## cubic magnesium oxide (MgO) (Fm-3m), Mg-site Sc paired with Mg-site Sc, charge 0, spin 1, about D2h symmetry, nucleus: Sc with 6 O at 2.17 to 2.25 Å, part of the defect and with the most spin, mean of 2 alike
HSE06 hybrid DFT results
remark: transition-metal guests' couplings missed their lab check; the orbital term is left out, and may be large
⁴⁵Sc isotropic hfc constant: -8.82 MHz
anisotropic hyperfine constant b of ⁴⁵Sc (A∥ = a + 2b): 12.0 MHz